- K3Ce2USe6 (C2/m, no. 12): r2SCAN+rVV10 μ_Ce 1.04 μ_B, μ_U 2.69 μ_B
- EuP5O14 (P21/c, no. 14): r2SCAN μ_Eu 5.94 μ_B
- MnPt9Sb2 (P4/mmm): r2SCAN μ_Mn 4.23 μ_B
- NaFeAmWO6 (P21): r2SCAN+U μ_Fe -3.43 μ_B, μ_Am 5.41 μ_B
- tetragonal MnFe$_{4}$ (No. 87): r2SCAN μ_Mn 3.51 μ_B, μ_Fe 2.83 μ_B
- orthorhombic Fe$_{2}$Ni (No. 71): r2SCAN μ_Fe 2.97 μ_B, μ_Ni 0.88 μ_B
- RbCeFeS3 (Cmcm): r2SCAN+rVV10 μ_Ce -0.77 μ_B, μ_Fe 3.22 μ_B
- orthorhombic YFe$_{5}$B$_{2}$ (No. 71): r2SCAN μ_Y -0.19 μ_B, μ_B -0.22 μ_B